First-principles data

Formula; Symmetry; Method; Formation energy from the elements [eV per atom]
La8Ir3PdTe4; R-3m, #166; r2SCAN+rVV10; -1.29
C19H16BrNO; P21, #4; r2SCAN+rVV10; -0.05
Cu3NiCl8; C2/m, #12; r2SCAN+U+rVV10; -0.79
Rb3BiNp2O9; P-3m1; r²SCAN; -2.52
Ba3Pt4Sb4; Immm; r2SCAN+rVV10; -0.95
CsCaMn2Br8; P-3, #147; r2SCAN+U+rVV10; -1.47
Na2SnS3·7H2O; P-1, #2; r2SCAN+rVV10; -1.06
SrAl4Te7; Pmn21, #31; r2SCAN+rVV10; -0.74